Calculated properties

## borophosphosilicate glass (Si<sub>28</sub>B<sub>6</sub>P<sub>4</sub>O<sub>75</sub>, B:P:Si = 3:2:14), reaction B-O + NH3 → B-NH2 + H-O of one molecule with one B-O bond, at one 1.36 Å bond picked for a low product, with the attacked B bonded to 3 O, and the leaving O to 1 B and 1 Si at an angle of 149° to the bond, at the transition state
r2SCAN+rVV10 results
remark: the glass is a bond-switching model
partial-Hessian imaginary frequency (remaining host atoms fixed): 757 1/cm
d(B–O) between the attacked and leaving atoms: 2.14 Å
B–N distance (attacked atom to the molecule's N): 1.53 Å
d(N_molecule–H_transferred): 1.17 Å
r(leaving O···transferred H): 1.36 Å

## silicon-rich hydrogenated amorphous silicon nitride (SiN:H) with 13% H (modelled as Si52N56H16), reaction Si-N + H2 → Si-H + H-N of one molecule with one Si-N bond, at one 1.71 Å bond picked as typical, with the attacked Si bonded to 4 N, and the leaving N to 3 Si at angles of 105° and 117° to the bond, at the transition state
r2SCAN+rVV10 results
remark: the glass is a bond-switching model; other bonds change too; the attacked bond doesn't fully break
partial-Hessian imaginary frequency (remaining host atoms fixed): 1421 1/cm
d(Si–N) between the attacked and leaving atoms: 1.81 Å
Si(attacked)–H(attacking, from the molecule) distance: 1.67 Å
H–H separation between the attacking and transferring atoms of the molecule: 1.13 Å
r(leaving N···transferred H): 1.27 Å

## carbon-bridged OSG (SiCOH) with bridging CH<sub>2</sub>:O = 1:3 (model Si<sub>32</sub>C<sub>16</sub>O<sub>48</sub>H<sub>32</sub>), reaction Si-O + HF → Si-F + H-O of one molecule with one Si-O bond, transition state of the attack on Si with 3 O and 1 C neighbours, at one 1.62 Å bond chosen for a low-lying TS, the departing O joined to 2 Si at 127° to the bond
r2SCAN+rVV10 results
remark: the glass is a bond-switching model; the attacked bond doesn't fully break
partial-Hessian imaginary frequency (remaining host atoms fixed): 509 1/cm
d(Si–O) between the attacked and leaving atoms: 1.73 Å
Si–F distance (attacked atom to the molecule's F): 2.00 Å
d(F_molecule–H_transferred): 1.32 Å
r(leaving O···transferred H): 1.09 Å

## porous organosilicate glass (SiCOH) with two methyl groups to three Si (modelled as Si27C18O45H54), reaction Si-CH3 + H2O → Si-OH + CH4 of one molecule with one Si-CH3 bond, at one 1.84 Å bond picked for a low product, with the attacked Si bonded to 3 O and 1 C, and the leaving C to 3 H and 1 Si at angles of 110°, 111° and 111° to the bond, at the transition state
r2SCAN+rVV10 results
remark: the glass is a bond-switching model
partial-Hessian imaginary frequency (remaining host atoms fixed): 1057 1/cm
d(Si–C) between the attacked and leaving atoms: 2.17 Å
Si–O distance (attacked atom to the molecule's O): 1.87 Å
d(O_molecule–H_transferred): 1.28 Å
r(leaving C···transferred H): 1.33 Å

## hydrogenated amorphous silicon carbonitride (SiCN:H) with 39% H (modelled as Si36N22C28H54), reaction Si-CH3 + H2O → Si-OH + CH4 of one molecule with one Si-CH3 bond, at one 1.86 Å bond picked for a low transition state, with the attacked Si bonded to 3 N and 1 C, and the leaving C to 3 H and 1 Si at angles of 109°, 112° and 113° to the bond, at the transition state
r2SCAN+rVV10 results
remark: the glass is a bond-switching model
partial-Hessian imaginary frequency (remaining host atoms fixed): 1173 1/cm
d(Si–C) between the attacked and leaving atoms: 2.22 Å
Si–O distance (attacked atom to the molecule's O): 1.83 Å
d(O_molecule–H_transferred): 1.25 Å
r(leaving C···transferred H): 1.35 Å

## amorphous Si2N2O, reaction Si-O + H2O → Si-OH + H-O of one molecule with one Si-O bond, at one 1.67 Å bond picked for a low product, with the attacked Si bonded to 2 O and 2 N, and the leaving O to 2 Si at an angle of 89° to the bond, at the transition state
r2SCAN+rVV10 results
remark: a learned potential made the glass; the highest of 2 saddles
partial-Hessian imaginary frequency (remaining host atoms fixed): 927 1/cm
d(Si–O) between the attacked and leaving atoms: 1.78 Å
Si–O distance (attacked atom to the molecule's O): 1.87 Å
d(O_molecule–H_transferred): 1.32 Å
r(leaving O···transferred H): 1.10 Å

## low-density amorphous SiO<sub>2</sub> network, reaction Si-O + HF → Si-F + H-O of one molecule with one Si-O bond, at the TS for cleavage of one typical Si–O bond (length 1.62 Å, Si–O–Si angle 129°, Si center bound to 4 O, departing O to 2 Si)
r2SCAN+rVV10 results
remark: the glass is a bond-switching model
partial-Hessian imaginary frequency (remaining host atoms fixed): 464 1/cm
d(Si–O) between the attacked and leaving atoms: 1.74 Å
Si–F distance (attacked atom to the molecule's F): 1.91 Å
d(F_molecule–H_transferred): 1.25 Å
r(leaving O···transferred H): 1.12 Å

## methyl-terminated OSG (SiCOH) with Me/Si = 1.0 (Si<sub>22</sub>C<sub>22</sub>O<sub>33</sub>H<sub>66</sub> cell), reaction Si-O + NH3 → Si-NH2 + H-O of one molecule with one Si-O bond, at the saddle point for cleaving one typical 1.63 Å bond of a 133° Si–O–Si bridge, attacked Si center with 3 O and 1 C ligands, leaving O linked to 2 Si
r2SCAN+rVV10 results
remark: the glass is a bond-switching model
partial-Hessian imaginary frequency (remaining host atoms fixed): 152 1/cm
d(Si–O) between the attacked and leaving atoms: 2.38 Å
Si–N distance (attacked atom to the molecule's N): 1.85 Å
d(N_molecule–H_transferred): 1.07 Å
r(leaving O···transferred H): 1.61 Å